Computed values

compound  space group  case  method  result
half-Heusler HfIrSb  F-43m  (100) surface, ending in half a plane of Ir over HfSb, from the bulk band edges  DFT-r2SCAN  electron affinity χ 3.20 eV
CuBS2  I-42d  (102) surface, ending in S over Cu2B2S2  DFT-r2SCAN  energy of occupied surface states above the valence band maximum 0.26 eV; lowest empty surface level below the bottom of the conduction band 0.70 eV; mean in-plane tensile surface stress 0.3 N/m